DFT results

| formula | system | functional | change in zero-point energy from the separated reactants to the product [eV] |
|---|---|---|---|
| (2×1)-reconstructed Si(100) surface with each dimer atom capped by a single H | etch step (*Si)2(*SiH)SiH + F2(g) → (*Si)2SiHF + *SiHF (F2 breaking the Si-Si dimer bond; biaxially strained by +2%), 1.23 nm² surface cell | r²SCAN+rVV10 | 0.09 |